DFT results

According to HSE06 on r2SCAN geometries, a Zn atom (bonded to 4 O; 3.04 Å from the defect) at interstitial H (charge +1; as a hydroxyl; nearest metals In at 2.5 Å, In at 2.7 Å, In at 2.7 Å, Zn at 2.8 Å and Zn at 3.0 Å) in amorphous indium gallium zinc oxide with an atomic ratio of In:Ga:Zn = 5:1:6 (remark: such values missed their lab check; a learned potential made the glass) has a C_Q(⁶⁷Zn) of 32.8 MHz.
According to RPBE ΔSCF on r2SCAN+rVV10 geometries, a surface Ru atom (bonded to 6 Al and 4 Ru, and to Cl and Mo of the adsorbate; 0.1 Å above the adsorbate-free surface's top heavy atom) beside reacted MoCl5 (split into Cl4Mo (on Al and Ru) and Cl (on Al and Ru)) on bare RuAl(110) (coverage 1.00 per nm²) (remark: its lab check passed, but had no case like this; other products may be lower) has an E_B(Ru 3d5/2) − E_B(substrate Ru 3d5/2) of 0.10 eV.
At the optB88-vdW//rev-vdW-DF2 level, SiF2I2(ads) on NbSi2(10-12) with Si termination (remark: the same calculation in rev-vdW-DF2 missed its lab check on binding energies) shows a harmonic Gibbs free energy of adsorption at 10 Pa and 200 °C of 0.71 eV, a harmonic Gibbs free energy of adsorption at 10 Pa and 300 °C of 0.96 eV and a harmonic Gibbs free energy of adsorption at 10 Pa and 400 °C of 1.22 eV.
According to rev-vdW-DF2, the sublimation 1/2 Cu2(iPr-guan)2(s) → CuC9H20N3(g) (molecular crystal, space group C2221, 2 formula units per primitive cell) (remark: this method missed its lab check on differences between like compounds; probably too high, as the crystal has no thermal expansion or disorder) has a subl. entropy (298 K, 1 bar) of 237 J/(mol K).